With DFT (LDA), we obtain for monoclinic strontium iridium gallium oxide Sr2IrGaO6 in C2/m a magnetic moment per atom of 0.0 μB per atom. With vdW-DF2, we obtain for a neutral Se-on-Te antisite in a sheet of Mo2Se3Te (36-atom cell) (remark: doubtful) an ionization potential (IP) of 5.8 eV. With hybrid DFT (HSE06), we obtain for As substituting for Se (site 2 of 3) in Pt5Se6Te4 in P-1 (1 in 12) an average DOS within approximately ±0.4 eV of the Fermi level of 0.180 states/eV per atom. With r2SCAN+SOC, we obtain for a neutral boron interstitial defect in tetragonal intermetallic Mo7Ag in P4/mmm (32-atom cell, Ag-rich) (remark: doubtful: it includes the strain energy of another functional's geometry) an energy of formation of 0.9 eV. Calculations on tetragonal calcium iridium gallium silicide Ca2Ir2GaSi in P4mm with MACE-MPA-0 (machine-learned potential) yield a c44 of 31.24 GPa, a Voigt-Reuss-Hill Poisson ratio ν_VRH of 0.275, a polycrystalline P-wave velocity of 4.091 km s⁻¹, a speed of sound (shear waves, polycrystal) of 2.278 km s⁻¹ and a ΘD (elastic) of 275.8 K. With MS-B86bl, we obtain for the rhombohedral intermetallic PdAuIn(11-20) surface in R-3m (4.4 Å film) (remark: doubtful: it includes the strain energy of another functional's geometry) a surface energy per unit area of 0.7 J/m². Calculations on Ga5AlP5Sb in Pmm2 with DD-RSH-CAM yield a calculated largest energy gap near the Fermi level of 1.428 eV and a calculated HOMO-LUMO gap of 1.428 eV. Calculations on cubic intermetallic Ta7Ir in Pm-3 with AM05 yield an average DOS within approximately ±0.4 eV of the Fermi level of 0.876 states/eV per atom. Calculations on the (11-20) surface of Li4ZnN2 in R-3m (7.2 Å film) with DFT (PBEsol) yield a calculated lowest direct band-gap energy E_dir of 1.379 eV. With hybrid DFT (HSE06), we obtain for rhombohedral strontium zinc platinum oxide Sr3ZnPtO6 in R-3c a calculated largest energy gap near the Fermi level of 4.338 eV and a calculated HOMO-LUMO gap of 4.338 eV. With DFT (r2SCAN), we obtain for the tetragonal intermetallic Zr6AuAg(100) surface in I4/mmm (11.2 Å film) a surface energy per unit area of 1.7 J/m². With HSE06+D3(BJ), we obtain for a neutral Se vacancy (site 2 of 6) in TaW3S2Se6 in P3m1 (36-atom cell) (remark: doubtful: the average over energy may be far from the value at the Fermi level itself, and can even change the other way) an average DOS within approximately ±0.4 eV of the Fermi level of 0.151 states/eV per atom. With DFT (LDA), we obtain for the hexagonal intermetallic Mg5Zn(11-20) surface in P-6m2 (6.3 Å film) an average DOS within approximately ±0.2 eV of the Fermi level of 0.423 states/eV per atom. Calculations on the monoclinic In5N2AsSb2(010) surface in Cm (8.0 Å film) with DFT (r2SCAN) yield an ionization potential (IP) of 5.0 eV. Calculations on a neutral P vacancy (site 3 of 4) in Al7P4As2Sb in R3m (56-atom cell) with hybrid DFT (HSE06) yield a calculated HOMO-LUMO gap of 0.000 eV. With mBEEF, we obtain for a neutral vacant barium site (8-fold site) in orthorhombic barium platinum arsenide Ba3PtAs4 in Immm (40-atom cell, from the pure elements) (remark: doubtful: it includes the strain energy of another functional's geometry) an energy of formation of 3.4 eV.